{"compound": "Co4ZnGaN2", "space_group": "P-6m2", "method": "r²SCAN+rVV10", "density of electronic states g(E) within roughly 0.2 eV on either side of the Fermi level [states/eV per atom]": 0.418}
{"compound": "AlCu5", "space_group": "P2/m", "method": "PBEsol", "density of electronic states g(E) within roughly 0.2 eV on either side of the Fermi level [states/eV per atom]": 0.279}
{"compound": "Ta2Cr3Ni", "space_group": "R-3m", "method": "PBEsol", "density of electronic states g(E) within roughly 0.2 eV on either side of the Fermi level [states/eV per atom]": 1.371}
{"compound": "Ca2MgAg4Ga3", "space_group": "P-4m2", "method": "rMS-RPBEl", "density of electronic states g(E) within roughly 0.2 eV on either side of the Fermi level [states/eV per atom]": 0.448}
{"compound": "InTa3Bi5", "space_group": "P6/mmm", "system": "-3% biaxial strain in the (10-10) plane, other dimensions held", "method": "LDA", "density of electronic states g(E) within roughly 0.2 eV on either side of the Fermi level [states/eV per atom]": 0.518}
{"compound": "HfMn2As2", "space_group": "I4/mmm", "method": "rSCAN", "density of electronic states g(E) within roughly 0.2 eV on either side of the Fermi level [states/eV per atom]": 0.755}
{"compound": "Ba2RuPbS6", "space_group": "P4/mmm", "system": "at 4 GPa", "method": "r²SCAN+SOC", "density of electronic states g(E) within roughly 0.2 eV on either side of the Fermi level [states/eV per atom]": 0.328, "largest local magnetic moment (spin contribution) [Bohr magnetons]": 1.949, "max. abs. orbital moment on a single atom [Bohr magnetons]": 0.056}
{"compound": "AgCu2GaSe4", "space_group": "I-42m", "method": "r2SCAN", "density of electronic states g(E) within roughly 0.2 eV on either side of the Fermi level [states/eV per atom]": 0.666}
{"compound": "PuRh3", "space_group": "Pm-3m", "system": "+3% biaxial strain in the (110) plane", "method": "MS-B86bl", "density of electronic states g(E) within roughly 0.2 eV on either side of the Fermi level [states/eV per atom]": 4.420, "average Fermi velocity [10⁵ m/s]": 0.946, "elastic strain energy [meV per atom]": 30.15, "mean in-plane normal stress in the tension-positive convention [GPa]": 10.10}
{"compound": "WTaPd4", "space_group": "P4/mmm", "method": "AM05", "density of electronic states g(E) within roughly 0.2 eV on either side of the Fermi level [states/eV per atom]": 0.747}
{"compound": "In5NAs2Sb2", "space_group": "R3m", "method": "r²SCAN+SOC", "density of electronic states g(E) within roughly 0.2 eV on either side of the Fermi level [states/eV per atom]": 0.122}
{"compound": "Lu2SbBi", "space_group": "R-3m", "method": "LDA", "density of electronic states g(E) within roughly 0.2 eV on either side of the Fermi level [states/eV per atom]": 0.157, "average Fermi velocity [10⁵ m/s]": 7.185}
{"compound": "YScAu2Cd2", "space_group": "P4/mmm", "system": "+3% biaxial strain in the (110) plane", "method": "LDA", "density of electronic states g(E) within roughly 0.2 eV on either side of the Fermi level [states/eV per atom]": 0.534}
{"compound": "Fe3Pt2Ni", "space_group": "P3m1", "method": "optB86b-vdW", "density of electronic states g(E) within roughly 0.2 eV on either side of the Fermi level [states/eV per atom]": 1.057, "degree of spin polarisation around EF [%]": -64.13, "largest local magnetic moment (spin contribution) [Bohr magnetons]": 2.832}
{"compound": "PtCo2CuRuAl5", "space_group": "Cm", "system": "+1.5% uniaxial strain along [010]", "method": "PBEsol", "density of electronic states g(E) within roughly 0.2 eV on either side of the Fermi level [states/eV per atom]": 0.614, "elastic strain energy [meV per atom]": 1.996, "stress along the uniaxial loading direction (positive for tension) [GPa]": 3.144}
{"compound": "Cu8Ga", "space_group": "I4/mmm", "system": "+1% uniaxial strain along [001]", "method": "PBEsol", "density of electronic states g(E) within roughly 0.2 eV on either side of the Fermi level [states/eV per atom]": 0.324, "elastic strain energy [meV per atom]": 0.244, "stress along the uniaxial loading direction (positive for tension) [GPa]": 0.740}
{"compound": "WIr2", "space_group": "C2/m", "system": "on the lattice of WCo2", "method": "HISS", "density of electronic states g(E) within roughly 0.2 eV on either side of the Fermi level [states/eV per atom]": 0.438}
{"compound": "ZrPdCuIn", "space_group": "F-43m", "method": "r2SCAN", "density of electronic states g(E) within roughly 0.2 eV on either side of the Fermi level [states/eV per atom]": 0.363, "average Fermi velocity [10⁵ m/s]": 5.047}
{"compound": "Ta4RhFe3", "space_group": "P4/mmm", "system": "+2.25% shear strain between [100] and [001]", "method": "HSE06", "density of electronic states g(E) within roughly 0.2 eV on either side of the Fermi level [states/eV per atom]": 0.624, "degree of spin polarisation around EF [%]": 37.50, "largest local magnetic moment (spin contribution) [Bohr magnetons]": 2.695}
{"compound": "TaPt6Ga", "space_group": "P4/mmm", "method": "WC", "density of electronic states g(E) within roughly 0.2 eV on either side of the Fermi level [states/eV per atom]": 0.207}
{"compound": "PdAu2Al4", "space_group": "R-3m", "method": "PBEsol", "density of electronic states g(E) within roughly 0.2 eV on either side of the Fermi level [states/eV per atom]": 0.338}
{"compound": "NiAg4", "space_group": "Immm", "method": "optPBE-vdW", "density of electronic states g(E) within roughly 0.2 eV on either side of the Fermi level [states/eV per atom]": 0.536}
{"compound": "CsPo", "space_group": "F-43m", "method": "TASK", "density of electronic states g(E) within roughly 0.2 eV on either side of the Fermi level [states/eV per atom]": 6.352, "average Fermi velocity [10⁵ m/s]": 0.364}
{"compound": "YAgAl", "space_group": "P-62m", "method": "N12", "density of electronic states g(E) within roughly 0.2 eV on either side of the Fermi level [states/eV per atom]": 0.628, "ΔE (vs. Imm2 phase) [meV per atom]": 26.67}
{"compound": "Ni3In", "space_group": "P63/mmc", "system": "at 12 GPa", "method": "HSE12s", "density of electronic states g(E) within roughly 0.2 eV on either side of the Fermi level [states/eV per atom]": 0.284, "degree of spin polarisation around EF [%]": -34.92, "largest local magnetic moment (spin contribution) [Bohr magnetons]": 0.787}
{"compound": "Ga2B2NP3", "space_group": "P3m1", "method": "r2SCAN", "density of electronic states g(E) within roughly 0.2 eV on either side of the Fermi level [states/eV per atom]": 0.089}
{"compound": "Fe2NiZnN", "space_group": "P4/mmm", "method": "PBEsol+SOC", "density of electronic states g(E) within roughly 0.2 eV on either side of the Fermi level [states/eV per atom]": 0.755, "largest local magnetic moment (spin contribution) [Bohr magnetons]": 1.820, "max. abs. orbital moment on a single atom [Bohr magnetons]": 0.012}
{"compound": "RuCuAl4", "space_group": "C2/m", "method": "r2SCAN", "density of electronic states g(E) within roughly 0.2 eV on either side of the Fermi level [states/eV per atom]": 0.203}
{"compound": "A15 V3Au", "space_group": "Pm-3n", "method": "SCAN", "density of electronic states g(E) within roughly 0.2 eV on either side of the Fermi level [states/eV per atom]": 1.580}
{"compound": "Au7Al3", "space_group": "C2/m", "method": "LDA", "density of electronic states g(E) within roughly 0.2 eV on either side of the Fermi level [states/eV per atom]": 0.235}
{"compound": "RuBi2", "space_group": "Pnnm", "method": "r2SCAN", "density of electronic states g(E) within roughly 0.2 eV on either side of the Fermi level [states/eV per atom]": 0.141, "ΔE (vs. C2/m phase) [meV per atom]": -45.21}
{"compound": "HfZrTi2Fe2Ru2", "space_group": "P-4m2", "method": "PBEsol", "density of electronic states g(E) within roughly 0.2 eV on either side of the Fermi level [states/eV per atom]": 0.307, "G_Hill [GPa]": 89.28, "Young's modulus (Voigt–Reuss–Hill average) [GPa]": 233.7, "c11 [GPa]": 315.2, "c12 [GPa]": 179.1, "c13 [GPa]": 116.3}